Compound; Symmetry; Case; Functional; Remark; Result
rhombohedral Ba2AuAs; R-3m, rhombohedral; -; GGA-PBEsol; -; lowest Γ-point phonon frequency excluding acoustic modes (imaginary reported as negative) 57.32 cm^-1
monoclinic Mg2HgZnTeS3; Cm, monoclinic; -; GGA-PBEsol; -; B_0 55 GPa
rhombohedral KHBr2; R-3m, rhombohedral; -; WC; without LO-TO splitting; highest phonon wavenumber at q = 0 (without LO–TO splitting) 978 cm^-1
stannite Cu2ZnGeS4; I-42m; -; r²SCAN; without LO-TO splitting; highest phonon wavenumber at q = 0 (without LO–TO splitting) 372 cm^-1
monoclinic PoTeSe4; P2/m, monoclinic; +1.8% [100]/[010] shear strain; HSE06+D3(BJ); -; computed energy band gap 0.63 eV
YFe2GeSi; I4mm; +1.5% biaxial strain in the (001) plane; r²SCAN; doubtful: it relaxed to a cell whose proportions differ from the given one's by over 8%; lowest Γ-point phonon frequency excluding acoustic modes (imaginary reported as negative) 118.1 cm^-1
orthorhombic GeBr2; P212121, orthorhombic; -; DFT-LDA; -; lowest Γ-point phonon frequency excluding acoustic modes (imaginary reported as negative) 35.26 cm^-1
tetragonal CsNaMg2As2; P4mm, tetragonal; -; HSE; -; electron band mass 0.17 m_e
monoclinic SnPt2S2Te2Se2; Cm, monoclinic; -; HSE06+D3(BJ); doubtful: it relaxed to a cell whose proportions differ from the given one's by over 8%; heat of formation -0.48 eV atom⁻¹
monoclinic ordered InP0.6As0.4; C2, monoclinic; -; GFN1-xTB (tight binding); -; volume 27.1 Å^3/atom
rhombohedral YZrP2; R-3m, rhombohedral; -; TM; -; "DOS within ~0.2 eV of E_F 0.377 states/eV per atom; average v_F 6.413 10⁵ m/s"
LiAgGa2Se4; I-42m; on the lattice of LiAgGa2S4; r2SCAN+D3(BJ); -; "one-third of the trace of the high-frequency dielectric tensor 6.458; zero-frequency electronic refractive index (directional average) 2.541"
Ti3C2; P-3m1; on the lattice of Zr3C2; vdW-DF3-opt2; -; computed energy band gap 0.00 eV
orthorhombic ordered TiSi0.75Ge0.25; Cmmm, orthorhombic; -; PET-MAD-S 1.6 (machine-learned potential); -; lowest Γ-point phonon frequency excluding acoustic modes (imaginary reported as negative) 102.3 cm^-1
trigonal RbAgZrF6; P312, trigonal; -; GGA-PBEsol; without LO-TO splitting; highest phonon wavenumber at q = 0 (without LO–TO splitting) 556 cm^-1
orthorhombic MoPd; Pmma, orthorhombic; -; DFT-LDA; -; "DOS within ~0.2 eV of E_F 0.844 states/eV per atom; average v_F 3.662 10⁵ m/s"